First-principles data

When the third transition state of the Al-N bond rupture mechanism in the wet etching of AlN by aqueous HF₂⁻ (cluster model Al(OH)₂(H₂O)-NHAl(OH)₂(H₂O)) (3 further explicit waters, etchant at 1 mol/L, a path on which the metal first binds the new group; at this point: Al-N breaks) is calculated with ωB97M-V/SMD//B3LYP-D4, the bond order (Wiberg) of the Al–N linkage to the departing fragment is 0.09, the charge of the central Al in Knizia's intrinsic atomic orbital scheme is 1.58 e and the intrinsic atomic orbital (IAO) charge of the departing nitrogen is -1.08 e.
We ran ωB97M-V/SMD//B3LYP-D4 on the transition state in the aqueous cleavage of the Al-N bond of [Al(OH)3-NH2]⁻ (a cluster model of AlN in an alkali) by OH⁻ (3 further explicit waters, etchant at 1 mol/L, hydrolysis; at this point: Al-N breaks) (remark: continuum solvation is poor at so high a charge) and found that its bond order (Wiberg) of the Al–N linkage to the departing fragment is 0.16, its charge of the central Al in Knizia's intrinsic atomic orbital scheme is 1.43 e and its intrinsic atomic orbital (IAO) charge of the departing nitrogen is -0.82 e.